Computed values

Ru (Fm-3m), in shear on (111) along [-1-12], other stresses relaxed / r²SCAN (remark: past the first instability in r2SCAN) / ε⊥ (normal to the slip plane) at shear strain γ = 10.5% 0.5 % / ε⊥ (normal to the slip plane) at shear strain γ = 14% 1.0 % / ε⊥ (normal to the slip plane) at shear strain γ = 17.5% 1.6 % / ε⊥ (normal to the slip plane) at shear strain γ = 21% 2.4 % / ε⊥ (normal to the slip plane) at shear strain γ = 24.5% 3.4 % / ε⊥ (normal to the slip plane) at shear strain γ = 26.2% 3.9 %